- substitutional defect Au_Mo in an unsupported 2H-MoSe2 sheet one monolayer thick: hybrid DFT (HSE06) (remark: the spin is unsure; may be a broken-symmetry spin state; such sites, shapes and spins missed their lab check) net spin magnetic moment (q = +1) 0.0 Bohr magnetons, net spin magnetic moment (q = -1) 0.0 Bohr magnetons
- aqueous conversion of [Ti(C6H4O2)(OH)3(H2O)]⁻ (octahedral, singlet, ligand bound by 2 phenolic O) to [Ti(C6H4O2)(OH)3]⁻ (trigonal bipyramidal, singlet, ligand bound by 2 phenolic O), balanced by liquid water; ligand, in any protonation state: catecholate: ωB97M-V/SMD//B3LYP-D4 with 12 explicit outer waters and a learned potential's vibrations (remark: not checked against measurements; unsure by about 10 kJ/mol) change in standard Gibbs free energy at 25 °C 27.0 kJ mol⁻¹
- Ge–H bond-breaking reaction of Ge(SiH3)F2–H, a cluster model for SiGe, with HF2⁻(aq), 3 additional explicit water molecules, 1 M etchant, associative mechanism: ωB97M-V/SMD//B3LYP-D4 (remark: this method missed its lab check; no saddle was found, so a constrained structure stands in for it) electronic energy of the first transition state (Ge-F bond formation) relative to the separated reactants -40.8 kJ mol⁻¹
- GaAs (space group F-43m), C on As's site at the Ga core of the perfect 60° dislocation, Burgers vector 1/2⟨110⟩, line along ⟨110⟩, glide plane (111), core structure: glide set, with a 5/7 ring and a single period, one defect per 16.0 Å of line: HSE06 on r2SCAN geometries (remark: not checked against measurements) thermodynamically stable defect charge state at the core, midgap Fermi level -1 e, equilibrium charge state q in the bulk for E_F = E_VBM + E_g/2 -1 e
- unsupported (100) nanosheet of 4 cation layers taken from the Pbcn polymorph of TiO2 (isostructural with α-PbO2), bare slab, Miller indices for a 4.5 × 5.5 × 4.9 Å cell: one-shot HSE06 on r2SCAN+rVV10 orbitals and geometries (remark: not checked against measurements; one-shot gaps come out too wide in this compound; the k-mesh can miss a band edge) depth of the conduction band minimum below the vacuum level, averaged over both faces 4.40 eV, theoretical E_gap (counting any surface states) 4.43 eV
- In2O3(111) (bixbyite, Ia-3, fluorinated surface, 3.4 F/nm²), reaction In(acac)2* + F* + Sn(acac)2(g) → In(acac)3* + SnF(acac)(g) at a top In atom (originally bonded to 3 O and 3 F), 1.78 nm² surface cell: HSE06-D3(BJ)//r2SCAN+rVV10 (remark: not checked against measurements; a state may be metastable) reaction energy of the ligand uptake step 0.27 eV
- clean p(2×2)-reconstructed Si(100) surface with asymmetric dimers, reaction PH3 → PH2* + H*, 10 Pa gas pressure, 1.18 nm² cell: transition-state theory on optB88-vdW//r2SCAN+rVV10 (remark: r2SCAN+rVV10 missed its lab check on sticking probabilities; a lower path may exist) Arrhenius activation energy of the surface reaction starting from the adsorbed state at 250 °C 0.34 eV, log10 of the rate constant from the adsorbed state in s⁻¹ at 250 °C 9.1, log10 of the backward rate constant (s⁻¹) at 250 °C 1.4, lg(r_f / s⁻¹) per site, reverse reaction excluded, T = 250 °C 4.6
- GaN, Fe interstitial defect (Fe_i): hybrid DFT (HSE06) (remark: a lower state may be missing; less sure for a partly filled d or f shell; the host's gap may be too narrow; this method missed its lab check) double donor level (+/2+) above E_v 1.78 eV, double donor level (+/2+) below E_c 1.43 eV
- the reaction RuCl2(CO)3(g) + 4 Al(CH3)3(g) → RuAl2(s) + 2 Al(CH3)2Cl(g) + 3 CO(g) + 8 CH3(g): CCSD(T) with measured sublimation enthalpies and rev-vdW-DF2's formation energy of the solid ΔH_r at 298 K 9.96 eV
- beta-Si3N4, Fe incorporated on the Si sublattice (Fe_Si), charge -1, spin 5/2, about Cs symmetry, nucleus: Si with 4 N at 1.68 to 1.75 Å, 3.05 Å from the atom with the most spin, mean of 2 alike: r2SCAN on HSE06 geometries (remark: the isotropic part lacks core polarization) ²⁹Si isotropic hf coupling (A_xx + A_yy + A_zz)/3 -3.67 MHz, ²⁹Si anisotropic hyperfine parameter b (with A∥ = a + 2b) -0.58 MHz
- (2×2)-O_hcp/Ru(0001) at θ_O = 0.25, C atom (bonded to 3 H and C; 2.4 Å above the adsorbate-free surface's top heavy atom) of intact adsorbed Si(OEt)4, surface coverage 0.99 nm⁻²: r2SCAN on r2SCAN+rVV10 geometries (remark: the hole is probably overscreened in this small cell) atoms-in-molecules (AIM) charge on C with the core vacancy present and its charge counted -1.13 e, increase in the adsorbate's Bader electron population with the core hole (an overestimate of the charge transfer) 0.29
- amorphous 2:3:1 indium-gallium-zinc oxide, O atom (bonded to 3 In and 1 Ga; 2.52 Å from the defect) at an O vacancy holding one H (charge -1; as H on metal; the missing O was bonded to 1 In and 2 Ga; nearest metals Ga at 2.0 Å, In at 2.1 Å, Ga at 2.2 Å, Ga at 2.6 Å and Ga at 3.4 Å): DFT (r2SCAN) (remark: such values missed their lab check; a learned potential made the glass; it may ionize in a larger cell; metals trap two of the electrons, and in HSE06 such forms are almost never as stable as charge +1; the sign means little, as η is near 1) ¹⁷O NMR quadrupolar coupling parameter C_Q 3.09 MHz, quadrupolar asymmetry parameter η_Q 0.93
- amorphous 2:1:1 indium-gallium-zinc oxide, Ga atom (bonded to 4 O at 1.82 to 1.92 Å), quenched sample no. 2, free of defects: r2SCAN with semicore states (remark: such values missed their lab check; a learned potential made the glass; the sign means little, as η is near 1) ⁷¹Ga NMR quadrupolar coupling parameter C_Q 21.4 MHz
- CH3CH2CH/Co(0001) adsorption system: rev-vdW-DF2 (remark: this method missed its lab check) formation energy w.r.t. CH4(g) + H2(g) 1.89 eV
- BN (space group F-43m, #216), antisite B on the N sublattice (B_N), charge-state-specific ground-state geometry: hybrid DFT (HSE06) (remark: not checked against measurements) triply degenerate eigenvalue of the elastic dipole tensor (q = -2, E_F = E_v, > 0 for dilatation of the crystal) 14.1 eV
- amorphous SiO2 with 4.1 OH per nm², reaction O-H* + MoO2Br2 → O-MoO2Br* + HBr at a full inhibitor layer of (dimethylamino)trimethylsilane (bound by SiMe3(NMe2) + H* → SiC3H9* + C2H7N; 2.8 per nm²), less one molecule per cell,, 1.45 nm² cell: r2SCAN+rVV10 (remark: one patch of a glass that a learned potential made; the slab has a lower form) Bader partial charge on the reacting O atom in the transition-state structure -1.39 e, Bader partial charge on the reacting H atom in the transition-state structure 0.45 e, Bader partial charge on the reacting Mo atom in the transition-state structure 2.48 e, Bader partial charge on the reacting Br atom in the transition-state structure -0.48 e
- perovskite SrTiO3 with 4 Ba for Sr in 8 formula units, one quasi-random cell, (001) film at +2% biaxial strain, space group Ama2, pseudocubic axes a ≤ b: DFT (LDA) (remark: the same calculation in PBEsol on the r2SCAN+rVV10 structure missed its lab check; for one orientation of the dopants) ion-clamped dielectric constant in the a direction 5.78, electronic dielectric constant ε_∞ along b 5.78, ε_∞ (E ∥ c) 6.28
- short-circuited SrVO3/PbTiO3/SrVO3 (001) capacitor with a tetragonal P4mm film and SrO-terminated electrodes, 17 cation planes thick, ending in TiO2, cubic perovskite SrVO3 strained to fit the film, abrupt single-domain model, at the interface that the polarization points away from: r2SCAN+rVV10 (remark: not checked against measurements) areal density of Ti(film)–Sr(electrode) contacts 26.6 per nm², shortest distance from a film titanium atom to an electrode strontium atom 3.39 Å, mean separation of film Ti and electrode Sr atoms in contact across the interface 3.39 Å
- the gas-phase dissociative ionization e⁻ + MoPhCl5 → MoCl5⁺ + Ph + 2 e⁻: B2GP-PLYP-D3(BJ)//ωB97X-D3(BJ) (remark: not checked against measurements) minimum energy thermochemically required for the reaction at 0 K 10.06 eV
- gaseous ZrEtCl3, name: trichloro(ethyl)zirconium: ωB97M-V without VV10//ωB97X-D3(BJ) (remark: not checked against measurements) α_iso (static, electronic) 16.2 Å3
- surface dissociation step CH3CH(CH3)CH3* + * → CH3C(CH3)CH3* + H* on N/Ti-terminated TiN(100): RPBE//rev-vdW-DF2 (remark: not checked against measurements) ΔE_r (each adsorbed species calculated separately) 1.42 eV
- manganese segregated at the Ru(0001)∥O-terminated α-quartz SiO2(0001) coincidence interface, most energetically favourable site, 1 impurity atom per 0.82 nm², cell matching 13:4, misorientation 13.9°, strain on SiO2 -0.9%/-0.9%: DFT (r2SCAN) (remark: an idealized interface, with no sites tried inside the SiO2) r_min(Mn–O) measured from the solute 1.83 Å, Bader charge on the Mn solute atom 1.57 e, on-site moment of the Mn solute by Hirshfeld population analysis 3.33 Bohr magnetons, manganese solute atomic volume from Voronoi analysis 11.1 Å3
- electron-impact fragmentation of MoCl2I gas into the cation MoCl2⁺ and the atomic anion I⁻: B2GP-PLYP-D3(BJ)//ωB97X-D3(BJ) (remark: not checked against measurements) minimum energy thermochemically required for the reaction at 0 K 8.42 eV
- conversion of adsorbed CH3C and adsorbed oxygen into adsorbed CH2C and adsorbed OH on Ir(111): rev-vdW-DF2 (remark: this method missed its lab check) energy barrier measured from the isolated adsorbed reactants 1.65 eV